Computed values

YScO3 in Pnma, Ti substituting for Sc, 1 in 8 | CAM-B3LYP (remark: doubtful) | calculated widest gap near the Fermi level 6.184 eV; vs expt.: YScO3 (amorphous): band gap 6.0 eV (film)
Bi2Sb4Se3Te6 in P3m1, no. 156, Mg at the Bi position (next to 6 Te), 1 of 6 replaced | rVV10 | substitution energy -0.7 eV
Hf2TaS4Se2 in P-1, no. 2, Cl at the Se position, 1 of 8 replaced | HSE06+D3(BJ) | substitution energy -0.8 eV
CrMnAl in I4mm, no. 107 | r2SCAN | calculated band gap 0.0 eV
Au4Ag in C2/m | PBEsol | bulk modulus 163 GPa
Zn6S3Se2Te in P3m1 | r2SCAN | lattice constant a 3.961 Å | lattice constant c 19.45 Å
Ag2AlBSe4(100) surface in I-4, no. 82, 5.8-Å-thick slab | mBEEF | ionization energy 6.2 eV
Mg3Y3Ir2Al in P31m, no. 157, Co at the Ir position, 1 of 6 replaced | r2SCAN | density of states within about 0.4 eV of the Fermi level 0.613 states/eV per atom
Mn2Au3Al in P4mm, (110) surface, 7.1 Å film | HSE06 (remark: doubtful: it includes the strain energy of another functional's geometry) | surface energy 0.8 J/m2
YCu2Ga2 in P4/nmm, (100) surface, 8.1 Å film | HSE06 | calculated band gap 0.0 eV
PtNi2Ga in I-4m2, no. 119 | r2SCAN | density of states within about 0.2 eV of the Fermi level 1.266 states/eV per atom | mean Fermi velocity 2.186 10⁵ m/s
Zr4AlGe7 in C2, no. 5, neutral vacancy on the Al sublattice, 48 atoms/cell | PBEsol (remark: doubtful: it relaxed to a cell whose proportions differ from the given one's by over 8%) | density of states within about 0.4 eV of the Fermi level 0.300 states/eV per atom
MgLaIr2Ge2 in P-3m1, no. 164 | PET-MAD-S 1.6 (machine-learned potential) | shear modulus (Hill average) 57.96 GPa | Young's modulus (Hill average) 147.5 GPa | elastic constant C11 220.3 GPa | elastic constant C12 77.19 GPa | elastic constant C13 61.67 GPa | elastic constant C33 152.3 GPa
SrMgAu(010) surface in Pnma, no. 62, 4.5-Å-thick slab | PBEsol | work function 2.4 eV
CrIrGa2 in Fm-3m, no. 225, Rh at the Ir position, 1 of 8 replaced | SCAN+rVV10 (remark: doubtful: it includes the strain energy of another functional's geometry) | substitution energy -0.3 eV
Gd2Bi2S3O3 in Cm, no. 8 | PBEsol | calculated band gap 1.9 eV
TlFeSe2 in C2/m, (100) surface, 15.4 Å film | PBEsol (remark: not the ground state; doubtful) | surface energy 0.2 J/m2
CaAgGe2 in Pnma, (001) surface, 11.1 Å film | r2SCAN | density of states within about 0.2 eV of the Fermi level 0.264 states/eV per atom
Mn2Rh3Sb in P-3m1, no. 164 | PBEsol | bulk modulus 196 GPa
Sn3Ge4 in C2/m, no. 12 | PET-MAD-S 1.6 (machine-learned potential) | elastic Debye temperature 236.9 K
RbNbAsO5Cl in P4/nmm, no. 129, Zr at the Nb position, 1 of 4 replaced | PBEsol+SOC | net spin moment of the cell 0.999 μB | largest spin moment on one atom 0.386 μB | largest orbital moment on one atom, in size 0.000 μB
CoNiCu3Al5(110) surface in P4mm, no. 99, 8.2-Å-thick slab | HSEsol | calculated band gap 0.0 eV
WMoS2Te2 in Pm, no. 6 | r2SCAN+rVV10 | calculated smallest direct gap 1.425 eV
Ni9HfTi8 in P31m, no. 157 | OFR2 (remark: doubtful: it includes the strain energy of another functional's geometry) | formation energy -0.4 eV/atom